Crystal & Space group & Case & Theory & Remark & E_vac − EF [eV] \\
\hline
Au1 Mg3 Zn2 & No. 123 & (110)-oriented surface, film 9.3 angstroms in thickness & HSE06 hybrid DFT & doubtful: the cells may differ in a second way, such as a distortion that only some of them made, so their differences needn't come from the stated change & 3.98 \\
Ag1 As2 Pd1 Sr1 & No. 129 & (100)-oriented surface, film 4.4 angstroms in thickness & MS-B86bl & - & 3.62 \\
Hf2 Si1 & No. 189 & (10-10)-oriented surface, film 12.5 angstroms in thickness & r2SCAN meta-GGA & - & 3.90 \\
Pt1 Ru2 Ti3 & No. 123 & (101)-oriented surface, film 11.7 angstroms in thickness & r2SCAN meta-GGA & - & 3.66 \\